* PbB$_{2}$Se$_{2}$S$_{2}$ (space group No. 5): HSE06 (remark: doubtful: it includes the strain energy of another functional's geometry) ΔH$_{mix}$ relative to PbB$_{2}$Se$_{4}$ (I422) and PbB$_{2}$S$_{4}$ (I422) 5.388 meV per atom